First-principles data

GFN1-xTB (tight binding) predicts that trigonal GeSi5C6 (P3m1) (in the SnSi5C6 lattice) has an elastic stiffness constant C33 of 412.0 GPa and an elastic stiffness constant C44 of 111.1 GPa.
In the lab, ZrO2 (P42/nmc) shows a Poisson's ratio of 0.31 (tetragonal, TZP ceramic). In the lab, ZrO2 (phase not stated) shows a longitudinal speed of sound of 7020 m/s, or 7.02 km/s (ceramic, sample density 5.70 g/cm3) and a transverse speed of sound of 3660 m/s (ceramic, sample density 5.70 g/cm3). DFT (r2SCAN) predicts that t-ZrO2 has an elastic stiffness constant C33 of 301.3 GPa, an elastic stiffness constant C44 of 27.56 GPa, a Poisson's ratio (Hill) of 0.334, a longitudinal wave speed cL in a polycrystal of 6.867 km s⁻¹, a transverse sound velocity vt of the polycrystalline aggregate of 3.433 km s⁻¹ and a Debye temperature from elastic constants of 510.9 K.
DFT-PBEsol predicts that trigonal Hf2N2Te (P-3m1) has an elastic stiffness constant C33 of 243.4 GPa, an elastic stiffness constant C44 of 86.13 GPa, a Poisson's ratio (Hill) of 0.285, a longitudinal wave speed cL in a polycrystal of 4.897 km s⁻¹, a transverse sound velocity vt of the polycrystalline aggregate of 2.687 km s⁻¹ and a Debye temperature from elastic constants of 354.5 K.
PBE+D3(BJ) gives hexagonal ordered In0.5Ga0.5Te (P-6m2) an elastic stiffness constant C33 of 32.91 GPa and an elastic stiffness constant C44 of 10.89 GPa.
DFT-PBEsol gives TaN (P63/mmc) an elastic stiffness constant C33 of 819.5 GPa and an elastic stiffness constant C44 of 267.2 GPa.
DFT (r2SCAN) predicts that D022 Al3Ta has an elastic stiffness constant C33 of 302.0 GPa, an elastic stiffness constant C44 of 117.1 GPa, a Poisson's ratio (Hill) of 0.182, a longitudinal wave speed cL in a polycrystal of 6.546 km s⁻¹, a transverse sound velocity vt of the polycrystalline aggregate of 4.081 km s⁻¹ and a Debye temperature from elastic constants of 535.6 K.
optB88-vdW gives rhombohedral AgBiO2 (R-3m) an elastic stiffness constant C33 of 180.5 GPa, an elastic stiffness constant C44 of 7.88 GPa and a Poisson's ratio (Hill) of 0.399.
PBE+D3(BJ) predicts that trigonal GeSSe (P3m1) has an elastic stiffness constant C33 of 33.10 GPa.